HSE06-D3(BJ)//r²SCAN+rVV10 gives the reaction Hf* + 4 F* + Al(CH3)3(g) → Hf vacancy + HfF3(CH3)(g) + AlF(CH3)2(g) at a top Hf atom (originally bonded to 6 F) on (100) facet of HfF₄ (1.52 nm² cell) (remark: r2SCAN+rVV10 missed its lab check on which materials etch) an overall reaction energy per atom removed of 3.34 eV. ωB97M-V//r²SCAN+rVV10 predicts that the etch reaction HfF4(s) + 2 CH3OH(g) → HfF2(OCH3)2(g) + 2 HF(g) of HfF₄(s) in C2/c (remark: only r2SCAN+rVV10 has a lab check's verdict) has an overall reaction energy per atom removed of 3.52 eV. rev-vdW-DF2//r²SCAN+rVV10 gives the etch reaction AlF3(s) + Hhfac(g) → AlF2(hfac)(g) + HF(g) of AlF₃(s) in R-3c (remark: only r2SCAN+rVV10 has a lab check's verdict) an overall reaction energy per atom removed of 2.03 eV. r²SCAN+rVV10 gives the etch reaction LiF(s) + H(Me2amd)(g) → Li(Me2amd)(g) + HF(g) (Me2amd = N,N'-dimethylacetamidinate) of LiF(s) in Fm-3m an overall reaction energy per atom removed of 3.44 eV.